Simulation summary

When the gas-phase dissociation PdCp(NH2) → PdCp + NH2 is calculated with r2SCAN-D4//ωB97X-D3(BJ) (remark: not checked against measurements; a structure keeps a stray imaginary mode), the D_0 is 2.48 eV.
We ran HISS on V_O in a-InGaZnO4 (cooling rate 270 K/ps) (average over sites) (remark: a learned potential made the glass; leaves out levels buried in the valence band, so may be too shallow; some of its traps are shallow in r2SCAN, and may ionise in a larger cell) and found that its EKS − E_CBM for the filled defect level, q = 0 is -1.90 eV.
When the aqueous equilibrium [WO2F(OH)2(H2O)]⁻ ⇌ [WO3F(OH)]²⁻ + H2O + H⁺ is calculated with LC-ωPBE-D3(BJ)/SMD//B3LYP-D4 with no outer waters and a literature proton hydration energy (remark: the same calculation in ωB97M-V/SMD missed its lab check; the method's mean absolute error on like measurements is 4.1 log units), the acidity constant pK_a at 25 °C is 11.5.
We ran r2SCAN-D4//ωB97X-D3(BJ) on the dissociative (e,2e) reaction of gas-phase LiCl leading to Cl⁺ and atomic Li (remark: not checked against measurements) and found that its thermochemical threshold Eth(0 K) is 17.75 eV.
When tricarbonyl(trimethylenemethane)ruthenium adsorbed on a full inhibitor layer of trimethoxy(propyl)silane (bound by Si(nPr)(OMe)3 + H* → SiC5H13O2* + CH4O; 2.0 per nm²), less one molecule per cell, on non-crystalline TiO2 with 4.1 surface OH groups per square nanometer (surface cell area 1.46 nm²) is calculated with transition-state theory on rev-vdW-DF2//r2SCAN+rVV10 (remark: not checked against measurements; one patch of a glass that a learned potential made; with estimated vibrations), the Arrhenius activation energy for molecular desorption (250 °C) is 0.56 eV, the base-10 logarithm of the rate constant for desorption of the intact molecule in s⁻¹ at 150 °C is 10.8, the base-10 logarithm of the rate constant for desorption of the intact molecule in s⁻¹ at 250 °C is 12.1 and the base-10 logarithm of the rate constant for desorption of the intact molecule in s⁻¹ at 350 °C is 13.0.
When the reaction Br* + H* → HBr(g) (recombinative desorption) at the two atoms of one dimer (Si-Br and Si-H) on otherwise passivated Si(001)-(2×1):Cl surface (cell area 2.36 nm²) is calculated with r2SCAN+rVV10 (remark: its k-points omit Γ, so the gap may be too wide), the slab HOMO energy vs. vacuum before reaction is -6.32 eV, the vacuum-referenced LUMO level of the slab prior to the reaction is -4.47 eV, the vacuum-referenced highest occupied level of the reacted slab once any volatile product has desorbed is -6.06 eV and the E_LUMO − E_vac of the slab after reaction, with any gaseous byproduct removed is -4.90 eV.
When the gas-phase ion-pair formation e⁻ + GaMeF2 → GaF2⁻ + CH3⁺ + e⁻ is calculated with B2GP-PLYP-D3(BJ)//ωB97X-D3(BJ) (remark: not checked against measurements), the thermochemical threshold Eth(0 K) is 10.22 eV.
When [Ni(NH3)2(OH)(H2O)3]⁺(aq) (triplet state, octahedral geometry) is calculated with B3LYP-D4/C-PCM with no outer waters, the bond length r(O-H) at the H bearing the most positive charge is 0.971 Å, the zero-point vibrational energy (ZPVE) is 424.6 kJ mol⁻¹ and the coordination number of the Ni center is 6.
When the aqueous cleavage of the As-O bond of As(OH)2-OAs(OH)2 (a cluster model of the native oxide of a III-V compound of As) by water (3 further explicit waters, in pure water, associative path) is calculated with LC-ωPBE-D3(BJ)/SMD//B3LYP-D4 (remark: this method missed its lab check; the change with temperature is unreliable), the common logarithm of the transition-state theory (TST) rate per bond per second in pure water at 80 °C is -1.1 and the common logarithm of the transition-state theory (TST) rate per bond per second in pure water at 160 °C is 0.2.
When the reaction NiCp2(g) + SiH3CH3(g) → NiSi(s) + 2 CpH(g) + 1/2 C2H4(g) + H2(g) is calculated with optB88-vdW//rev-vdW-DF2 (remark: this method missed its lab check, putting depositions too far uphill), the electronic energy of reaction is -1.04 eV, the Gibbs free energy of reaction at 200 °C and 1 bar partial pressure of each gas is -1.91 eV, the Gibbs free energy of reaction at 300 °C and 1 bar partial pressure of each gas is -2.09 eV and the Gibbs free energy of reaction at 400 °C and 1 bar partial pressure of each gas is -2.26 eV.
We ran r2SCAN on H hopping between interstitial positions in hexagonal lanthanum(III) oxide in P-3m1, trigonal (path: the lowest for long-range travel within one plane, charge +1) (remark: not checked against measurements) and found that its migration barrier is 0.47 eV.
When MoO2Cl2 adsorbed on a full inhibitor layer of butanethiol (bound by BuSH + OH* → C4H9S* + H2O; 4.1 per nm²), less one molecule per cell, on Mo native oxide, modeled as a-MoO3 with 4.1 OH/nm² (surface cell area 1.46 nm²) is calculated with r2SCAN+rVV10 (remark: one patch of a glass that a learned potential made), the d_min(Mo_molecule–O_surface) is 2.29 Å, the precursor Mo height relative to the top of the undisturbed layer (highest heavy atom) is -3.3 Å and the total Bader charge of the adsorbed molecule is -0.04 e.
We ran LDA on Y-doped polar orthorhombic ZrO2 (Pca2₁) with Y on 6.25% of cation sites and charge-compensating vacancies on 1.56% of O sites (lattice-matched to the polar phase's (001) plane under 0% biaxial strain, own minimum-energy orientation, cation disorder from a single Zr30Y2O63 SQS) (remark: not checked against measurements) and found that its computed bandgap (counting any defect levels) is 3.32 eV.
We ran DD-RSH-CAM on a H interstitial (H_{i}) in 4H-silicon carbide (remark: a lower state may be missing; this method missed its lab check) and found that its trap level Et − Ev (+1/-1) is 1.89 eV and its trap depth Ec − Et (+1/-1) is 1.45 eV.
When diffusion of the Si vacancy in bulk NiSi2 is calculated with RPBE (remark: the same calculation in r2SCAN missed its lab check), the migration energy is 1.20 eV.
When a free-standing wire, 0.42 nm across and running along [111], of nickel monoaluminide in Pm-3m, cubic (Al3Ni3 per period, 6 atoms in total) is calculated with r2SCAN, the proportion of bulk bonds up to 2.97 Å long missing from the unrelaxed as-cut structure is 57 % and the proportion of under-coordinated atoms in the unrelaxed, as-cut geometry is 100 %.